Simulation summary

Within r2SCAN+rVV10, tetragonal ordered Cs₀.₅Na₀.₅MgSb₀.₇₅As₀.₂₅ (I4mm) (remark: doubtful: it includes the strain energy of another functional's geometry) is found to have a heat of formation of -0.67 eV per atom.
Within HSE06 hybrid DFT, tetragonal Ni₂Au (I4/mmm) (remark: doubtful: it relaxed to a cell whose proportions differ from the given one's by over 8%) is found to have a minimum optical phonon frequency ω_min at the Γ point (imaginary modes negative) of 137.7 cm^-1.
Within r2SCAN meta-GGA, trigonal SrMgCu₂Hg₂ (P3̄m1) is found to have a N(E) within ~0.2 eV of EF of 0.401 states/eV per atom.
Within DFT-LDA, orthorhombic MgMnPt₂ (Pmmm) (under 4.5 GPa pressure) is found to have a N(E) within ~0.4 eV of EF of 0.452 states/eV per atom and a largest atomic spin magnetic moment of 3.509 μ_B.